Relaxed structures from a DFT study of Ir(CH2CH)(C2H4) adsorbed on Ir(100)

They can include metastable forms and reference structures, such as a clean host or a free molecule. Learned potentials proposed many of the starting structures, and made any amorphous part.

A slab (C4H7Ir81), relaxed in rev-vdW-DF2 with the first 48 atoms held:
92
Lattice="10.9144 0 0 0 10.9144 0 0 0 25" pbc="T T F"
Ir 0 0 6
Ir 2.729 0 6
Ir 5.457 0 6
Ir 8.186 0 6
Ir 0 2.729 6
Ir 2.729 2.729 6
Ir 5.457 2.729 6
Ir 8.186 2.729 6
Ir 0 5.457 6
Ir 2.729 5.457 6
Ir 5.457 5.457 6
Ir 8.186 5.457 6
Ir 0 8.186 6
Ir 2.729 8.186 6
Ir 5.457 8.186 6
Ir 8.186 8.186 6
Ir 1.364 1.364 7.929
Ir 4.093 1.364 7.929
Ir 6.822 1.364 7.929
Ir 9.55 1.364 7.929
Ir 1.364 4.093 7.929
Ir 4.093 4.093 7.929
Ir 6.822 4.093 7.929
Ir 9.55 4.093 7.929
Ir 1.364 6.822 7.929
Ir 4.093 6.822 7.929
Ir 6.822 6.822 7.929
Ir 9.55 6.822 7.929
Ir 1.364 9.55 7.929
Ir 4.093 9.55 7.929
Ir 6.822 9.55 7.929
Ir 9.55 9.55 7.929
Ir 0 0 9.859
Ir 2.729 0 9.859
Ir 5.457 0 9.859
Ir 8.186 0 9.859
Ir 0 2.729 9.859
Ir 2.729 2.729 9.859
Ir 5.457 2.729 9.859
Ir 8.186 2.729 9.859
Ir 0 5.457 9.859
Ir 2.729 5.457 9.859
Ir 5.457 5.457 9.859
Ir 8.186 5.457 9.859
Ir 0 8.186 9.859
Ir 2.729 8.186 9.859
Ir 5.457 8.186 9.859
Ir 8.186 8.186 9.859
Ir 1.38 1.35 11.799
Ir 4.105 1.362 11.815
Ir 6.836 1.374 11.842
Ir 9.558 1.366 11.829
Ir 1.363 4.082 11.813
Ir 4.087 4.087 11.812
Ir 6.816 4.086 11.825
Ir 9.551 4.096 11.824
Ir 1.358 6.809 11.822
Ir 4.08 6.828 11.803
Ir 6.808 6.84 11.804
Ir 9.558 6.822 11.826
Ir 1.365 9.542 11.811
Ir 9.54 9.542 11.841
Ir 4.1 9.553 11.813
Ir 6.831 9.554 11.843
Ir 5.456 0.002 13.645
Ir 2.731 2.719 13.633
Ir 5.448 2.73 13.644
Ir 2.724 5.451 13.632
Ir 5.416 5.466 13.621
Ir 0.027 8.189 13.632
Ir 2.736 8.189 13.637
Ir 5.437 8.19 13.642
Ir 0.015 10.909 13.636
Ir 2.732 10.911 13.637
Ir 8.195 0.014 13.661
Ir 0.025 2.701 13.668
Ir 8.214 2.736 13.712
Ir 0.037 5.444 13.704
Ir 8.081 5.489 13.659
Ir 8.194 8.157 13.719
Ir 9.568 4.296 15.452
C 8.232 5.888 15.682
C 8.492 7.344 15.748
H 9.534 7.619 15.971
H 7.342 5.562 16.247
H 7.782 7.904 16.375
H 0.675 2.999 16.782
C 10.507 3.051 16.921
H 10.01 2.081 16.999
C 9.925 4.211 17.527
H 10.562 5.044 17.84
H 8.986 4.129 18.084

A slab (C4H7Ir81), relaxed in rev-vdW-DF2 with the first 48 atoms held:
92
Lattice="10.9144 0 0 0 10.9144 0 0 0 25" pbc="T T F"
Ir 0 0 6
Ir 2.729 0 6
Ir 5.457 0 6
Ir 8.186 0 6
Ir 0 2.729 6
Ir 2.729 2.729 6
Ir 5.457 2.729 6
Ir 8.186 2.729 6
Ir 0 5.457 6
Ir 2.729 5.457 6
Ir 5.457 5.457 6
Ir 8.186 5.457 6
Ir 0 8.186 6
Ir 2.729 8.186 6
Ir 5.457 8.186 6
Ir 8.186 8.186 6
Ir 1.364 1.364 7.929
Ir 4.093 1.364 7.929
Ir 6.822 1.364 7.929
Ir 9.55 1.364 7.929
Ir 1.364 4.093 7.929
Ir 4.093 4.093 7.929
Ir 6.822 4.093 7.929
Ir 9.55 4.093 7.929
Ir 1.364 6.822 7.929
Ir 4.093 6.822 7.929
Ir 6.822 6.822 7.929
Ir 9.55 6.822 7.929
Ir 1.364 9.55 7.929
Ir 4.093 9.55 7.929
Ir 6.822 9.55 7.929
Ir 9.55 9.55 7.929
Ir 0 0 9.859
Ir 2.729 0 9.859
Ir 5.457 0 9.859
Ir 8.186 0 9.859
Ir 0 2.729 9.859
Ir 2.729 2.729 9.859
Ir 5.457 2.729 9.859
Ir 8.186 2.729 9.859
Ir 0 5.457 9.859
Ir 2.729 5.457 9.859
Ir 5.457 5.457 9.859
Ir 8.186 5.457 9.859
Ir 0 8.186 9.859
Ir 2.729 8.186 9.859
Ir 5.457 8.186 9.859
Ir 8.186 8.186 9.859
Ir 1.367 1.371 11.814
Ir 4.094 1.365 11.812
Ir 6.819 1.358 11.81
Ir 9.553 1.363 11.816
Ir 1.354 4.104 11.831
Ir 4.087 4.089 11.811
Ir 6.809 4.079 11.804
Ir 9.541 4.1 11.822
Ir 1.365 6.819 11.833
Ir 4.094 6.821 11.815
Ir 6.828 6.811 11.82
Ir 9.565 6.832 11.834
Ir 6.834 9.538 11.831
Ir 9.547 9.548 11.835
Ir 1.365 9.553 11.819
Ir 4.102 9.555 11.811
Ir 0.009 0.023 13.634
Ir 2.738 0.009 13.636
Ir 5.458 0.003 13.64
Ir 8.181 0.009 13.638
Ir 2.731 2.728 13.64
Ir 5.457 2.727 13.637
Ir 8.177 2.718 13.63
Ir 10.909 2.73 13.637
Ir 5.449 5.447 13.63
Ir 2.736 5.452 13.639
Ir 2.761 8.194 13.625
Ir 5.458 8.181 13.635
Ir 8.177 5.446 13.668
Ir 10.912 5.438 13.695
Ir 0.065 8.228 13.747
Ir 8.155 8.186 13.698
Ir 9.442 6.842 15.528
C 0.221 8.122 15.761
H 1.108 7.639 16.188
H 7.328 5.135 16.275
H 9.493 9.478 16.258
H 8.963 4.341 16.57
C 8.372 5.26 16.577
C 10.145 8.668 16.599
C 8.712 6.33 17.452
H 10.258 8.577 17.684
H 7.94 7.036 17.772
H 9.547 6.219 18.15

A slab (C4H7Ir81), relaxed in rev-vdW-DF2 with the first 48 atoms held:
92
Lattice="10.9144 0 0 0 10.9144 0 0 0 25" pbc="T T F"
Ir 0 0 6
Ir 2.729 0 6
Ir 5.457 0 6
Ir 8.186 0 6
Ir 0 2.729 6
Ir 2.729 2.729 6
Ir 5.457 2.729 6
Ir 8.186 2.729 6
Ir 0 5.457 6
Ir 2.729 5.457 6
Ir 5.457 5.457 6
Ir 8.186 5.457 6
Ir 0 8.186 6
Ir 2.729 8.186 6
Ir 5.457 8.186 6
Ir 8.186 8.186 6
Ir 1.364 1.364 7.929
Ir 4.093 1.364 7.929
Ir 6.822 1.364 7.929
Ir 9.55 1.364 7.929
Ir 1.364 4.093 7.929
Ir 4.093 4.093 7.929
Ir 6.822 4.093 7.929
Ir 9.55 4.093 7.929
Ir 1.364 6.822 7.929
Ir 4.093 6.822 7.929
Ir 6.822 6.822 7.929
Ir 9.55 6.822 7.929
Ir 1.364 9.55 7.929
Ir 4.093 9.55 7.929
Ir 6.822 9.55 7.929
Ir 9.55 9.55 7.929
Ir 0 0 9.859
Ir 2.729 0 9.859
Ir 5.457 0 9.859
Ir 8.186 0 9.859
Ir 0 2.729 9.859
Ir 2.729 2.729 9.859
Ir 5.457 2.729 9.859
Ir 8.186 2.729 9.859
Ir 0 5.457 9.859
Ir 2.729 5.457 9.859
Ir 5.457 5.457 9.859
Ir 8.186 5.457 9.859
Ir 0 8.186 9.859
Ir 2.729 8.186 9.859
Ir 5.457 8.186 9.859
Ir 8.186 8.186 9.859
Ir 1.353 1.361 11.834
Ir 4.081 1.361 11.82
Ir 6.813 1.367 11.813
Ir 9.543 1.374 11.84
Ir 1.364 4.085 11.823
Ir 4.076 4.092 11.815
Ir 6.808 4.098 11.8
Ir 9.555 4.091 11.813
Ir 1.361 6.816 11.813
Ir 4.097 6.818 11.803
Ir 6.819 6.828 11.806
Ir 9.548 6.824 11.806
Ir 1.374 9.545 11.82
Ir 4.103 9.544 11.803
Ir 6.843 9.566 11.831
Ir 9.565 9.557 11.829
Ir 5.439 2.736 13.63
Ir 8.125 2.78 13.62
Ir 2.729 5.468 13.631
Ir 5.456 5.462 13.633
Ir 8.176 5.471 13.628
Ir 10.905 5.457 13.639
Ir 0.004 8.163 13.635
Ir 2.739 8.169 13.631
Ir 5.458 8.18 13.636
Ir 8.184 8.165 13.636
Ir 5.445 10.909 13.635
Ir 2.747 2.773 13.701
Ir 2.757 10.844 13.684
Ir 8.132 10.899 13.705
Ir 10.796 2.768 13.813
Ir 0.011 10.856 13.75
C 9.75 0.475 15.427
H 8.55 0.583 15.413
Ir 1.491 1.425 15.412
C 10.363 1.827 15.607
H 9.889 10.661 16.241
H 10.02 2.466 16.436
H 3.853 1.582 16.76
C 2.956 0.975 16.908
H 3.142 10.816 16.992
C 1.787 1.548 17.5
H 1.785 2.598 17.813
H 1.079 0.915 18.044

A slab (C4H7Ir81), relaxed in rev-vdW-DF2 with the first 48 atoms held:
92
Lattice="10.9144 0 0 0 10.9144 0 0 0 25" pbc="T T F"
Ir 0 0 6
Ir 2.729 0 6
Ir 5.457 0 6
Ir 8.186 0 6
Ir 0 2.729 6
Ir 2.729 2.729 6
Ir 5.457 2.729 6
Ir 8.186 2.729 6
Ir 0 5.457 6
Ir 2.729 5.457 6
Ir 5.457 5.457 6
Ir 8.186 5.457 6
Ir 0 8.186 6
Ir 2.729 8.186 6
Ir 5.457 8.186 6
Ir 8.186 8.186 6
Ir 1.364 1.364 7.929
Ir 4.093 1.364 7.929
Ir 6.822 1.364 7.929
Ir 9.55 1.364 7.929
Ir 1.364 4.093 7.929
Ir 4.093 4.093 7.929
Ir 6.822 4.093 7.929
Ir 9.55 4.093 7.929
Ir 1.364 6.822 7.929
Ir 4.093 6.822 7.929
Ir 6.822 6.822 7.929
Ir 9.55 6.822 7.929
Ir 1.364 9.55 7.929
Ir 4.093 9.55 7.929
Ir 6.822 9.55 7.929
Ir 9.55 9.55 7.929
Ir 0 0 9.859
Ir 2.729 0 9.859
Ir 5.457 0 9.859
Ir 8.186 0 9.859
Ir 0 2.729 9.859
Ir 2.729 2.729 9.859
Ir 5.457 2.729 9.859
Ir 8.186 2.729 9.859
Ir 0 5.457 9.859
Ir 2.729 5.457 9.859
Ir 5.457 5.457 9.859
Ir 8.186 5.457 9.859
Ir 0 8.186 9.859
Ir 2.729 8.186 9.859
Ir 5.457 8.186 9.859
Ir 8.186 8.186 9.859
Ir 1.362 1.366 11.833
Ir 4.095 1.365 11.82
Ir 6.828 1.367 11.814
Ir 9.561 1.354 11.831
Ir 1.364 4.094 11.816
Ir 4.098 4.103 11.811
Ir 6.822 4.094 11.812
Ir 9.546 4.087 11.811
Ir 1.353 6.828 11.82
Ir 4.08 6.834 11.831
Ir 6.815 6.819 11.81
Ir 9.536 6.809 11.804
Ir 4.091 9.547 11.835
Ir 9.557 9.541 11.822
Ir 1.375 9.565 11.834
Ir 6.82 9.553 11.816
Ir 5.48 0.009 13.634
Ir 5.466 2.738 13.636
Ir 8.185 2.731 13.64
Ir 10.909 2.736 13.639
Ir 2.737 2.761 13.625
Ir 10.905 5.45 13.631
Ir 2.723 5.458 13.635
Ir 5.46 5.458 13.64
Ir 8.184 5.457 13.637
Ir 5.466 8.181 13.638
Ir 8.175 8.178 13.629
Ir 8.187 10.909 13.637
Ir 2.771 0.065 13.747
Ir 2.728 8.156 13.698
Ir 10.903 8.177 13.668
Ir 10.895 10.912 13.695
Ir 1.38 9.445 15.528
C 2.664 0.222 15.761
H 2.184 1.111 16.186
H 10.579 7.339 16.278
H 4.015 9.49 16.26
C 10.705 8.384 16.575
H 9.787 8.977 16.558
C 3.207 10.145 16.6
C 0.857 8.727 17.453
H 3.115 10.259 17.685
H 1.559 7.955 17.782
H 0.744 9.567 18.146

A slab (C4H7Ir81), relaxed in rev-vdW-DF2 with the first 48 atoms held:
92
Lattice="10.9144 0 0 0 10.9144 0 0 0 25" pbc="T T F"
Ir 0 0 6
Ir 2.729 0 6
Ir 5.457 0 6
Ir 8.186 0 6
Ir 0 2.729 6
Ir 2.729 2.729 6
Ir 5.457 2.729 6
Ir 8.186 2.729 6
Ir 0 5.457 6
Ir 2.729 5.457 6
Ir 5.457 5.457 6
Ir 8.186 5.457 6
Ir 0 8.186 6
Ir 2.729 8.186 6
Ir 5.457 8.186 6
Ir 8.186 8.186 6
Ir 1.364 1.364 7.929
Ir 4.093 1.364 7.929
Ir 6.822 1.364 7.929
Ir 9.55 1.364 7.929
Ir 1.364 4.093 7.929
Ir 4.093 4.093 7.929
Ir 6.822 4.093 7.929
Ir 9.55 4.093 7.929
Ir 1.364 6.822 7.929
Ir 4.093 6.822 7.929
Ir 6.822 6.822 7.929
Ir 9.55 6.822 7.929
Ir 1.364 9.55 7.929
Ir 4.093 9.55 7.929
Ir 6.822 9.55 7.929
Ir 9.55 9.55 7.929
Ir 0 0 9.859
Ir 2.729 0 9.859
Ir 5.457 0 9.859
Ir 8.186 0 9.859
Ir 0 2.729 9.859
Ir 2.729 2.729 9.859
Ir 5.457 2.729 9.859
Ir 8.186 2.729 9.859
Ir 0 5.457 9.859
Ir 2.729 5.457 9.859
Ir 5.457 5.457 9.859
Ir 8.186 5.457 9.859
Ir 0 8.186 9.859
Ir 2.729 8.186 9.859
Ir 5.457 8.186 9.859
Ir 8.186 8.186 9.859
Ir 1.373 1.361 11.815
Ir 4.106 1.36 11.805
Ir 6.84 1.375 11.837
Ir 9.563 1.372 11.844
Ir 1.353 4.079 11.829
Ir 4.086 4.087 11.803
Ir 6.815 4.085 11.816
Ir 9.553 4.093 11.839
Ir 1.361 6.803 11.818
Ir 4.085 6.826 11.798
Ir 6.813 6.832 11.808
Ir 9.559 6.817 11.823
Ir 1.367 9.543 11.806
Ir 4.105 9.547 11.802
Ir 6.829 9.548 11.831
Ir 9.545 9.544 11.836
Ir 2.761 2.72 13.627
Ir 5.453 2.729 13.639
Ir 2.731 5.453 13.634
Ir 5.409 5.463 13.618
Ir 0.033 8.175 13.625
Ir 2.74 8.187 13.634
Ir 5.438 8.19 13.639
Ir 0.012 10.871 13.64
Ir 2.753 10.9 13.628
Ir 5.459 10.913 13.639
Ir 8.183 0.007 13.655
Ir 8.185 2.732 13.703
Ir 0.044 5.458 13.704
Ir 8.072 5.49 13.661
Ir 8.201 8.168 13.713
Ir 0.056 2.662 13.791
Ir 9.529 4.298 15.459
C 8.297 5.953 15.65
C 8.564 7.406 15.729
H 0.114 0.791 15.826
C 0.296 1.89 15.79
H 9.613 7.668 15.944
H 1.342 2.082 16.063
H 7.449 5.607 16.274
H 7.876 7.955 16.388
C 10.214 2.689 16.545
H 9.328 2.127 16.884
H 10.671 3.283 17.367
